Compound	System	Functional	Remark	Result
amorphous In-Ga oxide (In:Ga = 1:1)	In atom (bonded to 5 O; 3.45 Å from the defect) at an O vacancy holding one H (charge -1; as H on metal; the missing O was bonded to 1 In and 2 Ga; nearest metals Ga at 1.9 Å, Ga at 2.0 Å, In at 2.2 Å, In at 3.1 Å and Ga at 3.2 Å)	LAK on r2SCAN geometries	such values missed their lab check, which had only other elements; a learned potential made the glass; it may ionize in a larger cell; metals trap two of the electrons, and in HSE06 such forms are almost never as stable as charge +1	C_Q(¹¹⁵In) -253 MHz
a-InGaZnO₄ (cooling rate 270 K/ps)	In atom (bonded to 5 O; to 6 O without the defect; 3.68 Å from the defect) at an O vacancy holding two H (charge +2; as one H on metal and a hydroxyl; the missing O was bonded to 1 In, 1 Ga and 2 Zn; nearest metals Ga at 1.8 Å, In at 2.1 Å, Zn at 2.4 Å, Zn at 2.5 Å and In at 3.5 Å)	HSE06 on r2SCAN geometries	such values missed their lab check, which had only other elements; a learned potential made the glass; the sign means little, as η is near 1	C_Q(¹¹⁵In) -223 MHz
amorphous phase of In-Ga-Zn-O with 5:1:3 cation stoichiometry	In atom (bonded to 5 O; to 6 O without the defect; 2.72 Å from the defect) at interstitial H (charge -1; as a hydroxyl; nearest metals Zn at 2.4 Å, In at 2.6 Å, In at 2.7 Å, In at 2.7 Å and In at 2.8 Å)	HSE06 on r2SCAN geometries	such values missed their lab check, which had only other elements; a learned potential made the glass; it may ionize in a larger cell; metals trap two of the electrons, and in HSE06 such forms are almost never as stable as charge +1	C_Q(¹¹⁵In) -180 MHz
amorphous phase of In-Ga-Zn-O with 1:2:1 cation stoichiometry	In atom (bonded to 5 O; to 6 O without the defect; 2.87 Å from the defect) at an O vacancy (charge +2; the missing O was bonded to 1 In, 1 Ga and 1 Zn; nearest metals Zn at 2.1 Å, Ga at 2.7 Å, In at 2.9 Å, Zn at 3.4 Å and Ga at 3.5 Å)	LAK on r2SCAN geometries	such values missed their lab check, which had only other elements; a learned potential made the glass; includes a lasting rearrangement of the glass	C_Q(¹¹⁵In) 357 MHz
amorphous In-Ga-O with In:Ga = 3:1	In atom (bonded to 6 O; 2.56 Å from the defect) at interstitial H (charge +1; as a hydroxyl; nearest metals In at 2.6 Å, In at 2.7 Å, In at 2.8 Å, Ga at 2.9 Å and In at 3.5 Å)	LAK on r2SCAN geometries	such values missed their lab check, which had only other elements; a learned potential made the glass	C_Q(¹¹⁵In) 168 MHz
amorphous In-Ga-Zn oxide (In:Ga:Zn = 4:2:3)	In atom (bonded to 5 O at 2.06 to 2.52 Å), defect-free, quenched sample 4	LAK on r2SCAN geometries	such values missed their lab check, which had only other elements; a learned potential made the glass	C_Q(¹¹⁵In) -211 MHz
amorphous phase of In-Ga-Zn-O with 2:1:2 cation stoichiometry	In atom (bonded to 5 O; 2.54 Å from the defect) at an O vacancy (charge +2; the missing O was bonded to 3 In; nearest metals In at 2.5 Å, In at 2.5 Å, In at 2.5 Å, In at 3.3 Å and Zn at 3.4 Å)	LAK on r2SCAN geometries	such values missed their lab check, which had only other elements; a learned potential made the glass; includes a lasting rearrangement of the glass	C_Q(¹¹⁵In) 199 MHz
amorphous In-Zn-O with In:Zn = 1:3	In atom (bonded to 5 O; 2.71 Å from the defect) at interstitial H (charge +1; as a hydroxyl; nearest metals Zn at 2.3 Å, In at 2.7 Å, Zn at 2.7 Å, Zn at 2.8 Å and In at 2.8 Å)	LAK on r2SCAN geometries	such values missed their lab check, which had only other elements; a learned potential made the glass	C_Q(¹¹⁵In) 234 MHz
amorphous phase of In-Ga-Zn-O with 3:1:1 cation stoichiometry	In atom (bonded to 5 O at 2.05 to 2.20 Å), pristine, quenched model 2	LAK on r2SCAN geometries	such values missed their lab check, which had only other elements; a learned potential made the glass	C_Q(¹¹⁵In) -156 MHz
amorphous In-Zn-O with In:Zn = 5:1	In atom (bonded to 5 O; 3.40 Å from the defect) at interstitial H (charge -1; as H on metal; nearest metals In at 1.9 Å, In at 2.3 Å, Zn at 2.6 Å, Zn at 2.9 Å and In at 3.2 Å)	LAK on r2SCAN geometries	such values missed their lab check, which had only other elements; a learned potential made the glass; usually not the lowest form at this charge	C_Q(¹¹⁵In) -202 MHz
amorphous In-Ga-Zn oxide (In:Ga:Zn = 4:1:1)	In atom (bonded to 5 O; to 6 O without the defect; 2.81 Å from the defect) at interstitial H (charge +1; as a hydroxyl; nearest metals In at 2.4 Å, In at 2.8 Å, In at 2.8 Å, In at 2.9 Å and Ga at 3.0 Å)	HSE06 on r2SCAN geometries	such values missed their lab check, which had only other elements; a learned potential made the glass	C_Q(¹¹⁵In) 376 MHz
amorphous phase of In-Ga-Zn-O with 2:1:3 cation stoichiometry	In atom (bonded to 6 O; 3.40 Å from the defect) at interstitial H (charge -1; as H on metal; nearest metals In at 1.7 Å, Ga at 2.6 Å, Zn at 2.7 Å, Ga at 2.8 Å and Zn at 3.1 Å)	r2SCAN	such values missed their lab check, which had only other elements; a learned potential made the glass; usually not the lowest form at this charge; includes a lasting rearrangement of the glass	C_Q(¹¹⁵In) 192 MHz; electric field gradient asymmetry parameter 0.85
amorphous phase of In-Ga-Zn-O with 2:2:1 cation stoichiometry	In atom (bonded to 6 O at 2.10 to 2.35 Å), pristine, quenched model 1	LAK on r2SCAN geometries	such values missed their lab check, which had only other elements; a learned potential made the glass; the sign means little, as η is near 1	C_Q(¹¹⁵In) 132 MHz
In₂O₃ in the amorphous state	In atom (with a share of the trapped electrons; neighbours O at 2.15, 2.23, 2.24, 2.36 and 2.36 Å; nearest metal In at 2.85 Å; 3.03 Å from the defect) at interstitial H (charge -1; as a hydroxyl; nearest metals In at 2.2 Å, In at 2.4 Å, In at 2.5 Å, In at 3.0 Å and In at 3.4 Å)	LAK on r2SCAN geometries	such values missed their lab check, which had only other elements; a learned potential made the glass; it may ionize in a larger cell; metals trap two of the electrons, and in HSE06 such forms are almost never as stable as charge +1	C_Q(¹¹⁵In) -59 MHz; electric field gradient asymmetry parameter 0.60
amorphous phase of In-Ga-Zn-O with 3:1:2 cation stoichiometry	In atom (with a share of the trapped electrons; neighbours O at 2.15, 2.22 and 2.49 Å; nearest metal Zn at 2.96 Å; 3.93 Å from the defect) at interstitial H (charge -1; as a hydroxyl; nearest metals Zn at 2.4 Å, Zn at 2.4 Å, Zn at 2.6 Å, In at 2.6 Å and In at 2.7 Å)	LAK on r2SCAN geometries	such values missed their lab check, which had only other elements; a learned potential made the glass; it may ionize in a larger cell; metals trap two of the electrons, and in HSE06 such forms are almost never as stable as charge +1	C_Q(¹¹⁵In) -376 MHz; electric field gradient asymmetry parameter 0.61
amorphous phase of In-Ga-Zn-O with 1:3:2 cation stoichiometry	In atom (bonded to 5 O; 3.99 Å from the defect) at an O vacancy (charge 0; the missing O was bonded to 1 In, 1 Ga and 1 Zn; nearest metals Ga at 1.4 Å, Zn at 1.6 Å, In at 2.4 Å, Ga at 3.1 Å and In at 3.4 Å)	HSE06 on r2SCAN geometries	such values missed their lab check, which had only other elements; a learned potential made the glass	C_Q(¹¹⁵In) 203 MHz
amorphous In-Ga-O with In:Ga = 2:1	In atom (bonded to 6 O; 3.58 Å from the defect) at interstitial H (charge -1; as H on metal; nearest metals In at 1.8 Å, In at 2.2 Å, Ga at 2.3 Å, In at 2.6 Å and Ga at 3.5 Å)	HSE06 on r2SCAN geometries	such values missed their lab check, which had only other elements; a learned potential made the glass; usually not the lowest form at this charge	C_Q(¹¹⁵In) 103 MHz
amorphous phase of In-Ga-Zn-O with 5:1:6 cation stoichiometry	In atom (bonded to 5 O; 3.99 Å from the defect) at interstitial H (charge +1; as a hydroxyl; nearest metals Zn at 2.5 Å, In at 2.5 Å, Ga at 2.6 Å, Zn at 2.7 Å and Zn at 3.0 Å)	LAK on r2SCAN geometries	such values missed their lab check, which had only other elements; a learned potential made the glass; includes a lasting rearrangement of the glass	C_Q(¹¹⁵In) -221 MHz
amorphous In-Ga-Zn oxide (In:Ga:Zn = 2:1:1)	In atom (bonded to 5 O at 2.11 to 2.25 Å), defect-free, quenched sample 7	LAK on r2SCAN geometries	such values missed their lab check, which had only other elements; a learned potential made the glass	C_Q(¹¹⁵In) -170 MHz
amorphous In-Ga-Zn oxide (In:Ga:Zn = 10:1:1)	In atom (bonded to 5 O at 2.06 to 2.21 Å) (the highest in coupling of 3 such), defect-free, quenched sample 1	r2SCAN with semicore states	such values missed their lab check, which had only other elements; a learned potential made the glass; the sign means little, as η is near 1	C_Q(¹¹⁵In) -272 MHz